DFT results

Calculations on RhSrAs2 (space group Imm2, No. 44) with r2SCAN yield an interband part of Im ε(ω) at a photon energy of 0.5 eV of 12, an interband part of Im ε(ω) at a photon energy of 0.75 eV of 11, an interband part of Im ε(ω) at a photon energy of 1 eV of 18, an interband part of Im ε(ω) at a photon energy of 1.25 eV of 14, an interband part of Im ε(ω) at a photon energy of 1.5 eV of 12 and an interband part of Im ε(ω) at a photon energy of 2 eV of 12.
Calculations on Nb2Ta2C3 (space group C2/m, No. 12) with r2SCAN yield a mean atoms-in-molecules (AIM) charge on Ta of 1.66 e, a mean atoms-in-molecules (AIM) charge on Nb of 1.27 e and a mean atoms-in-molecules (AIM) charge on C of -1.95 e.
Calculations on ordered Ba0.25Ca0.75S (space group P63/mmc, No. 194) with r2SCAN+rVV10 yield a formation energy from the elements of -2.44 eV per atom.
Calculations on ReK4O4 (space group C2/m, No. 12) with r2SCAN yield a maximum spin moment within an atomic sphere of 0.38 μ_B.
Calculations on Ag3TlNa2Cl6 (space group C2/m, No. 12) with r2SCAN+rVV10 yield a formation energy from the elements of -1.22 eV per atom.
With r2SCAN, we obtain for Ta2Eu3N6 (space group I4/mmm, No. 139) a reflectance at 450 nm of 26 %, a reflectance at 550 nm of 29 %, a reflectance at 633 nm of 27 % and a reflectance at 650 nm of 26 %.
Calculations on CrSnS2O8 (space group C2/m, No. 12) with r2SCAN+U yield a mean atoms-in-molecules (AIM) charge on Cr of 1.61 e, a mean atoms-in-molecules (AIM) charge on Sn of 1.63 e, a mean atoms-in-molecules (AIM) charge on S of 4.06 e and a mean atoms-in-molecules (AIM) charge on O of -1.42 e.
With r2SCAN+U+rVV10, we obtain for Mn(SO4)2·2H2O (space group P-1, No. 2) a Curie–Weiss θ of 8.3 K.